DFT results

1. one Ag atom adsorbed on the Ta(110) slab with an applied equibiaxial tensile strain of 1.5%: r2SCAN+rVV10 (remark: this method missed its lab check on metal adatoms) adatom adsorption energy, E_ads = E(slab+atom) − E(slab) − E(atom) -3.451 eV
2. individual cobalt adatom on a two-monolayer pseudomorphic rhodium film on Cu(111): RPBE (remark: the same calculation in r2SCAN+rVV10 missed its lab check on metal adatoms; probably depends on the cell's size; the added element's arrangement is assumed) adatom adsorption energy, E_ads = E(slab+atom) − E(slab) − E(atom) -3.177 eV
3. Mn/Al(111) (single adatom, 1.5% biaxial compression): GGA-PBEsol (remark: the same calculation in r2SCAN+rVV10 missed its lab check on metal adatoms) adatom adsorption energy, E_ads = E(slab+atom) − E(slab) − E(atom) -2.511 eV